First-principles data

Compound	Space group	Theory	Lowest q = 0 optical phonon frequency ν_opt (minus sign if imaginary) [1/cm]
HgGeS	Pmn2_1	PET-OMAD-S (machine-learned potential)	25.82
SnH3Br	Cmc21	PBEsol+D3(BJ)	25.93
CdScPdNi intermetallic	F-43m	PBEsol	115.5
LaAuSe2 (lanthanum gold selenide)	Pnnm	MACE-MPA-0 (machine-learned potential)	29.66
LuScGe2O7	C2	MACE-MPA-0+D3(BJ) (machine-learned potential)	62.93
CaAg2CuF8 (calcium silver copper fluoride)	I-4	SevenNet-l3i5 (machine-learned potential)	-77.46
Ge5C3	P-43m	PBEsol	135.4
SrPb2Te3 (strontium lead telluride)	P-3m1	vdW-DF2	37.26